{"compound": "pristine Ni(111)", "system": "ordered monolayer of the phosphonic acid C2H7O3P (R-PO(OH)2 → RPO3H* + ½ H2, R = ethyl), 3.85 molecules per nm², 1 per cell", "method": "r2SCAN+rVV10 on rev-vdW-DF2 geometries", "remark": "this kind of calculation missed its lab check; such changes were mostly too negative", "work function change upon coating [eV]": -1.07}
{"compound": "pristine Al(111)", "system": "ordered monolayer of the alcohol C12H26O (R-OH → RO* + ½ H2, R = dodecyl), 4.84 molecules per nm², 1 per cell", "method": "rev-vdW-DF2", "remark": "this kind of calculation missed its lab check; such changes were mostly too negative; a thicker slab binds a little more weakly", "work function change upon coating [eV]": -2.23}
{"compound": "bare tetragonal SrTiO3(001), SrO-ended", "system": "ordered monolayer of the phosphonic acid C18H39O3P (R-PO(OH)2 → RPO3H* + H*, R = octadecyl, H* on a surface anion), 3.3 molecules per nm², 1 per cell", "method": "BEEF-vdW on rev-vdW-DF2 geometries", "remark": "this kind of calculation missed its lab check; such changes were mostly too negative; protons moved, so the layer isn't quite the equation's product; includes a rearrangement of the surface", "work function change upon coating (vacuum level shift, no band bending) [eV]": 1.69}
{"compound": "pristine (110) surface of rutile TiO₂", "system": "ordered monolayer of the phosphonic acid C7H9O3P (R-PO(OH)2 → RPO3H* + H*, R = benzyl, H* on a surface anion), 5.23 molecules per nm², 2 per cell", "method": "optB88-vdW on rev-vdW-DF2 geometries", "remark": "this kind of calculation missed its lab check; sensitive to the slab's thickness; such changes were mostly too negative; not every molecule is bonded to the surface; protons moved, so the layer isn't quite the equation's product", "work function change upon coating (vacuum level shift, no band bending) [eV]": -1.52}
{"compound": "pristine Ir(111)", "system": "ordered monolayer of the carboxylic acid C13H26O2 (R-COOH → RCOO* + ½ H2, R = dodecyl), 4.49 molecules per nm², 2 per cell", "method": "rev-vdW-DF2", "remark": "this kind of calculation missed its lab check; such changes were mostly too negative", "work function change upon coating [eV]": -2.02}
{"compound": "bare Ti(0001)", "system": "ordered monolayer of the phosphonic acid C8H19O3P (R-PO(OH)2 → RPO3H* + ½ H2, R = octyl), 4.49 molecules per nm², 1 per cell", "method": "optB88-vdW on rev-vdW-DF2 geometries", "remark": "this kind of calculation missed its lab check; r2SCAN+rVV10's magnetism here may be an artefact; such changes were mostly too negative; noisy by about 0.05 eV; without spin, though the layer may be magnetic", "work function change upon coating [eV]": -2.13}
{"compound": "bare RuAl(110)", "system": "ordered monolayer of the thiol C12H10S (R-SH → RS* + ½ H2, R = biphenyl-4-yl), 3.19 molecules per nm², 2 per cell", "method": "rev-vdW-DF2", "remark": "this kind of calculation missed its lab check; r2SCAN+rVV10's magnetism here may be an artefact; such changes were mostly too negative; a ring has leant over, and binds through its carbons", "work function change upon coating [eV]": -1.15}
{"compound": "bare AlN(10-10)", "system": "ordered monolayer of the phosphonic acid C6H2F5O3P (R-PO(OH)2 → RPO3H* + H*, R = pentafluorophenyl, H* on a surface anion), 2.59 molecules per nm², 2 per cell", "method": "optB88-vdW on rev-vdW-DF2 geometries", "remark": "this kind of calculation missed its lab check; such changes were mostly too negative; protons moved, so the layer isn't quite the equation's product", "work function change upon coating (vacuum level shift, no band bending) [eV]": 2.18}
{"compound": "bare m-ZrO₂(001) surface", "system": "ordered monolayer of C6H6O (R-OH → RO* + H*, R = phenyl, H* on a surface anion), 2.48 molecules per nm², 2 per cell", "method": "BEEF-vdW on rev-vdW-DF2 geometries", "remark": "this kind of calculation missed its lab check; such changes were mostly too negative; the surface may rebuild to a lower form", "work function change upon coating (vacuum level shift, no band bending) [eV]": -0.48}
{"compound": "bare Au(111)", "system": "ordered monolayer of the carboxylic acid C12H22O2 (R-COOH → RCOO* + ½ H2, R = undec-10-enyl), 5.49 molecules per nm², 2 per cell", "method": "BEEF-vdW on rev-vdW-DF2 geometries", "remark": "this kind of calculation missed its lab check; such changes were mostly too negative; without the herringbone reconstruction", "work function change upon coating [eV]": -0.39}
{"compound": "pristine (101̄0) face of GaN", "system": "ordered monolayer of the thiol C2H6S (R-SH → RS* + H*, R = ethyl, H* on a surface anion), 3.04 molecules per nm², 1 per cell", "method": "BEEF-vdW on rev-vdW-DF2 geometries", "remark": "this kind of calculation missed its lab check; such changes were mostly too negative", "work function change upon coating (vacuum level shift, no band bending) [eV]": -0.21}
{"compound": "pristine Re(0001)", "system": "ordered monolayer of the thiol C4H10S (R-SH → RS* + ½ H2, R = butyl), 5.08 molecules per nm², 1 per cell", "method": "r2SCAN+rVV10 on rev-vdW-DF2 geometries", "remark": "this kind of calculation missed its lab check; such changes were mostly too negative", "work function change upon coating [eV]": -1.64}
{"compound": "pristine Cu(111)", "system": "ordered monolayer of the alcohol C10H5F17O (R-OH → RO* + ½ H2, R = 1H,1H,2H,2H-perfluorodecyl), 2.6 molecules per nm², 1 per cell", "method": "optB88-vdW on rev-vdW-DF2 geometries", "remark": "this kind of calculation missed its lab check; such changes were mostly too negative; noisy by about 0.05 eV", "work function change upon coating [eV]": 0.19}
{"compound": "bare hexagonal La2O3(0001)", "system": "ordered monolayer of C6H6O (R-OH → RO* + H*, R = phenyl, H* on a surface anion), 3.74 molecules per nm², 2 per cell", "method": "rev-vdW-DF2", "remark": "this kind of calculation missed its lab check; such changes were mostly too negative; includes a rearrangement of the surface", "work function change upon coating (vacuum level shift, no band bending) [eV]": -0.73}
{"compound": "pristine Ta(110)", "system": "ordered monolayer of the phosphonic acid C12H24F3O3P (R-PO(OH)2 → RPO3H* + ½ H2, R = 12,12,12-trifluorododecyl), 4.35 molecules per nm², 1 per cell", "method": "optB88-vdW on rev-vdW-DF2 geometries", "remark": "this kind of calculation missed its lab check; such changes were mostly too negative; noisy by about 0.05 eV", "work function change upon coating [eV]": -0.67}
{"compound": "pristine Mo(110)", "system": "ordered monolayer of the amine C6H7N (R-NH2 → RNH2*, R = phenyl), 4.09 molecules per nm², 2 per cell", "method": "rev-vdW-DF2", "remark": "this kind of calculation missed its lab check; such changes were mostly too negative", "work function change upon coating [eV]": -2.13}